Calculated properties

triclinic Y6Sb2As3Te [P-1], substitutional Mo impurity at the Sb site, 1 out of 6; hybrid DFT (HSE06) (remark: doubtful); total spin magnetic moment of the cell: 2.674 Bohr magnetons
Rb2ScAgF6 [R-3], neutral Sc-on-Ag antisite, 40-atom cell; r2SCAN+rVV10 (remark: doubtful: the moment doesn't fit the electron count, so bands are partly filled on this k-mesh); total spin magnetic moment of the cell: 1.403 Bohr magnetons; maximum local spin moment: 0.639 Bohr magnetons
SrGe2O5 [C2/c], In substituting for Ge (6-fold site), 1 in 8; r2SCAN+D3(BJ); total spin magnetic moment of the cell: 1 Bohr magnetons; maximum local spin moment: 0.266 Bohr magnetons
rhombohedral potassium iridium oxide (K3Ir2O6) [R-3], substitutional Ba impurity at the K site, 1 out of 12; r2SCAN+D3(BJ)-ATM; total spin magnetic moment of the cell: 1 Bohr magnetons; maximum local spin moment: 0.630 Bohr magnetons
orthorhombic strontium titanium cobalt oxide (Sr4TiCoO8) [Cmmm], substitutional N impurity at the O site (next to 1 Co), 1 out of 16; DFT (r2SCAN); total spin magnetic moment of the cell: 3 Bohr magnetons; maximum local spin moment: 0.827 Bohr magnetons
monoclinic In5Ga2P3As4 [Cm], neutral As vacancy (site 2 of 4), 42-atom simulation cell; DFT-PBEsol (remark: doubtful: the moment doesn't fit the electron count, so bands are partly filled on this k-mesh); total spin magnetic moment of the cell: 0.555 Bohr magnetons; maximum local spin moment: 0.050 Bohr magnetons
orthorhombic intermetallic Mn2Fe2Co3Ni9 [Pmm2], substitutional Pd impurity at the Ni site (site 9 of 9), with 5.56% palladium; DFT (r2SCAN) (remark: doubtful: differences from other cells or methods may come from unequal k-meshes, smearings or other settings); total spin magnetic moment of the cell: 49.02 Bohr magnetons
trigonal sodium titanium fluoride (Na2TiF6) [P-31m], substitutional O impurity at the F site, 1 out of 18; optB88-vdW; total spin magnetic moment of the cell: 1 Bohr magnetons; maximum local spin moment: 0.928 Bohr magnetons
monoclinic strontium hafnium titanium oxide (Sr2HfTiO6) [C2/m], substitutional Ta impurity at the Ti site, 1 out of 4; DFT (r2SCAN) (remark: doubtful: the moment doesn't fit the electron count, so bands are partly filled on this k-mesh); total spin magnetic moment of the cell: 0.771 Bohr magnetons; maximum local spin moment: 0.227 Bohr magnetons
rhombohedral SrGeF6 [R-3], neutral interstitial F, 32-atom simulation cell; DFT-PBEsol; total spin magnetic moment of the cell: 1 Bohr magnetons; maximum local spin moment: 0.593 Bohr magnetons
tetragonal Ba3InS4Cl [I4/mcm], neutral Ba vacancy (10-fold site), 36-atom simulation cell; DFT (r2SCAN); total spin magnetic moment of the cell: 2 Bohr magnetons; maximum local spin moment: 0.125 Bohr magnetons
post-perovskite MgGeO3 [Cmcm], Ir substituting for Mg, 1 in 6; DFT (LDA); total spin magnetic moment of the cell: 0.958 Bohr magnetons; maximum local spin moment: 0.650 Bohr magnetons
anatase (TiO2), substitutional La impurity at the Ti site, 1 out of 10; r2SCAN+rVV10; total spin magnetic moment of the cell: 1 Bohr magnetons; maximum local spin moment: 0.201 Bohr magnetons
LiNbO3-type ZnTiO3 [R3c], C substituting for Zn, 1 in 8; N12; total spin magnetic moment of the cell: 2 Bohr magnetons; maximum local spin moment: 0.380 Bohr magnetons
Ba2TiO4 [P21/c], Na substituting for Ba (6-fold site), 1 in 8; DFT (r2SCAN); total spin magnetic moment of the cell: 1 Bohr magnetons; maximum local spin moment: 0.553 Bohr magnetons
monoclinic calcium aluminum oxide (CaAl2O4) [P21/m], substitutional Ce impurity at the Ca site, 1 out of 4; DFT (r2SCAN); total spin magnetic moment of the cell: 2 Bohr magnetons; maximum local spin moment: 1.307 Bohr magnetons
rhombohedral Ag3NO3Se [R3c], substitutional Bi impurity at the Se site, 1 out of 4; DFT (LDA) (remark: doubtful); total spin magnetic moment of the cell: 0.000 Bohr magnetons; maximum local spin moment: 0.000 Bohr magnetons
tetragonal magnesium bismuth oxide (MgBi2O6) [P42/mnm], substitutional Nb impurity at the Mg site, 1 out of 4; HSEsol (remark: doubtful); total spin magnetic moment of the cell: 0.250 Bohr magnetons; maximum local spin moment: 0.026 Bohr magnetons
BaLaNO [Pmc21], neutral F interstitial, 32-atom cell; r2SCAN+D4 (remark: doubtful); total spin magnetic moment of the cell: 1 Bohr magnetons
tetragonal AgCuHgGeS4 [I-4], substitutional Pt impurity at the Cu site, 1 out of 4; BLYP (remark: doubtful); total spin magnetic moment of the cell: 0.209 Bohr magnetons; maximum local spin moment: 0.081 Bohr magnetons
Li2HfTeO6 [R3], N substituting for O (4-fold site), 1 in 24; DFT-PBEsol; total spin magnetic moment of the cell: 1 Bohr magnetons; maximum local spin moment: 0.649 Bohr magnetons
rhombohedral scandium indium oxide (ScInO3) [R3], substitutional H impurity at the O site (site 2 of 2), 1 out of 24; DFT-PBEsol; total spin magnetic moment of the cell: 1 Bohr magnetons; maximum local spin moment: 0.154 Bohr magnetons
Ge3Si3N8 [Cc], neutral Si vacancy (site 1 of 3), 28-atom cell; MGGAC; total spin magnetic moment of the cell: 3.998 Bohr magnetons; maximum local spin moment: 0.719 Bohr magnetons
zinc-blende InN, substitutional Ni impurity at the In site, 1 out of 16; PBEsol+SOC; total spin magnetic moment of the cell: 2.919 Bohr magnetons; maximum local spin moment: 1.566 Bohr magnetons; largest single-atom μ_orb (magnitude): 0.124 Bohr magnetons
Mg6CrMnO8 [P4/mmm], neutral Mg vacancy (site 1 of 3), 32-atom cell; HSE12s; total spin magnetic moment of the cell: 16 Bohr magnetons; maximum local spin moment: 4.406 Bohr magnetons
trigonal intermetallic Ta3NbCo8 [P3m1], substitutional Fe impurity at the Co site (site 3 of 4), 1 out of 24; DFT-PBEsol (remark: doubtful); total spin magnetic moment of the cell: 5.746 Bohr magnetons
orthorhombic magnesium zinc tin oxide (Mg3ZnSn2O8) [Imm2], neutral Mg vacancy (6-fold site), 28-atom simulation cell; DFT (LDA); total spin magnetic moment of the cell: 2 Bohr magnetons; maximum local spin moment: 0.380 Bohr magnetons
monoclinic zinc molybdenum oxide (Zn3Mo2O9) [P21/m], substitutional Ag impurity at the Zn site (site 3 of 3), 1 out of 6; rVV10; total spin magnetic moment of the cell: 1.001 Bohr magnetons; maximum local spin moment: 0.449 Bohr magnetons
hexagonal barium strontium chloride (Ba2SrCl6) [P-62m], substitutional Se impurity at the Cl site (12-fold site), 1 out of 36; DFT (r2SCAN); total spin magnetic moment of the cell: 1 Bohr magnetons; maximum local spin moment: 0.724 Bohr magnetons
rhombohedral chromium titanium niobium nitride (CrTi2NbN4) [R3m], neutral N vacancy (next to 6 Ti), 32-atom simulation cell; r2SCAN+rVV10 (remark: doubtful); total spin magnetic moment of the cell: 9.942 Bohr magnetons
trigonal intermetallic Co2In3 [P-3m1], neutral In vacancy (11-fold site), 30-atom simulation cell; HISS (remark: doubtful); total spin magnetic moment of the cell: 20.04 Bohr magnetons
6H-SiC [P63mc], Au substituting for Si (site 3 of 3), 1 in 24; r2SCAN+rVV10; total spin magnetic moment of the cell: 1 Bohr magnetons; maximum local spin moment: 0.184 Bohr magnetons